r2SCAN+rVV10 predicts that CaBi2O5 (Pbca) has a net magnetization of 0.00 μB per atom.
r2SCAN+rVV10 gives ZnGaAlS4 (I-4) a net magnetization of 0.00 μB per atom.
r²SCAN gives Sc3Hf2N4 (C2/m) a net magnetization of 0.00 μB per atom.
r²SCAN gives monoclinic strontium metaniobate a net magnetization of 0.00 μB per atom.
r2SCAN+rVV10 predicts that Ba2S3 (I41md) has a net magnetization of 0.00 μB per atom.
r²SCAN gives V2ReC (P63/mmc) a net magnetization of 0.00 μB per atom.
r²SCAN predicts that Ag5Si2 (Cmcm) has a net magnetization of 0.00 μB per atom.
r2SCAN+U predicts that TiVO3 (R3c) has a net magnetization of 0.00 μB per atom.
r²SCAN gives HgAuSeF (P21/m) a net magnetization of 0.00 μB per atom.
r²SCAN predicts that Zr3SbN (Cmcm) has a net magnetization of 0.00 μB per atom.
r²SCAN gives Zr5O2N (C2/c) a net magnetization of 0.00 μB per atom.
r2SCANh gives Sc3Ga5O12 (Ia-3d) a net magnetization of 0.00 μB per atom.